Simulation summary

- initially bare cubic TaN(100), after replacing 5.2 N per nm² by 3 F each, 0.77 nm² cell: r2SCAN+rVV10 (remark: a rebuilt layer, which a real surface needn't reach; from a provisional projection; r2SCAN+rVV10's magnetism here may be an artefact; the slab may be too thin; the starting surface has a lower form) avg. F-Ta ICOHP (added F bonded to 2 Ta, ≥1 of them over 0.6 Å above it) -3.86 eV, F–Ta bond order ⟨ICOBI⟩ for added F with 2-fold Ta coordination and at least one bonded Ta more than 0.6 Å above it 0.36